First-principles data

Q: What does r2SCAN give for the carbon–gallium complex (C_As–Ga_As) in zinc-blende GaAs (charge -1, atom: Ga with 4 Ga at 2.37 to 2.96 Å, part of the defect)?
A: The Ga Bader charge q (ground state) is 0.00 e.

Task: estimate the r2SCAN on r2SCAN+rVV10 geometries result for a surface Ga atom (bonded to 3 N, and to C of the adsorbate; 0.1 Å above the adsorbate-free surface's top heavy atom; one of 2 alike) beside reacted AlEt3 (split into C2H5Al (on Ga and N) and 2 × C2H5 (on Ga)) on bare GaN (10-10) substrate (coverage 1.01 × 10¹⁴ cm⁻²) (remark: other products may be lower).
Answer: ground-state QTAIM charge of Ga 1.48 e and atoms-in-molecules (AIM) charge on Ga with the core vacancy present and its charge counted 1.76 e

Q: What does r2SCAN give for Cl on P's site in zinc-blende GaP in F-43m (charge 0, atom: Ga with 3 P at 2.37 to 2.65 Å, 1 Ga at 2.71 Å and 1 Cl at 2.90 Å, 2.9 Å from the defect)?
A: The Ga Bader charge q (ground state) is 0.62 e and the change in Ga Bader charge relative to the perfect crystal is -0.18 e.

Task: estimate the r2SCAN on r2SCAN+rVV10 geometries result for a surface Ga atom (bonded to 3 O, and to N of the adsorbate; 0.3 Å below the adsorbate-free surface's top heavy atom) beside reacted SiH(NMe2)3 (split into C4H12N2Si (on Ga and O), H (on Ga) and C2H6N (on Ga)) on bare (010)-oriented β-Ga2O3 surface (coverage 0.73 × 10¹⁴ cm⁻²) (remark: the surface is metastable, as it has a lower form; other products may be lower).
Answer: ground-state QTAIM charge of Ga 1.81 e and atoms-in-molecules (AIM) charge on Ga with the core vacancy present and its charge counted 2.17 e

Q: What does r2SCAN give for an added Ga atom in Ti2CN in I41/amd (an ordered alloy, having taken the site of one N, which it pushed off)?
A: The Ga Bader charge is -0.41 e, the atomic magnetic moment of gallium is 0 Bohr magnetons, the trace of the relaxation volume tensor is 21.0 Å^3, the d_min(Ga-C) is 1.87 Å and the d_min(Ga-Ti) is 2.33 Å.

Task: estimate the r2SCAN result for the sulfur–hydrogen complex (S_As–H_i) in CuAu-I ordered InGaAs2 (net charge 0 e, In/Ga ordering on alternate (001) planes, unlike the near-random real alloy).
Answer: QTAIM charge of a single Ga atom 4.3 Å away from the defect centre 0.70 e, QTAIM charge of a single As atom 4.7 Å away from the defect centre -0.69 e, q_Bader(As) averaged over 2 atoms 4.9 Å from the defect center -0.68 e and QTAIM charge of a single As atom 5.0 Å away from the defect centre -0.68 e

Q: What does r2SCAN give for gallium at the niobium position (Ga_Nb) in Nb4N3 in I4/mmm, No. 139 (most favorable crystallographically distinct site)?
A: The Ga Bader charge is 0.78 e, the atomic magnetic moment of gallium is 0 Bohr magnetons, the trace of the relaxation volume tensor is -0.7 Å^3, the d_min(Ga-N) is 2.25 Å and the d_min(Ga-Nb) is 2.70 Å.